Simulation summary

* underdense amorphous InGaZnO4 of density 5.53 g/cm³, O atom (neighbours Ga at 1.81 Å (which has 4 O), Ga at 1.86 Å (3 O), In at 2.14 Å (6 O); 3.06 Å from the defect) at an O vacancy (charge 0; the missing O was bonded to 1 Ga and 2 Zn; nearest metals Ga at 1.4 Å, Zn at 1.8 Å, Ga at 2.9 Å, Zn at 3.1 Å and Ga at 3.8 Å): r2SCAN ΔSCF (remark: not checked against measurements; a learned potential made the glass) O 1s binding energy relative to the average for oxygen in the defect-free film -0.34 eV